Simulation summary

Compound; Symmetry; Case; Functional; Shortest distance between the two Nb atoms [Å]
Ni17Nb; No. 38; dopants close together; GGA-PBEsol; 2.736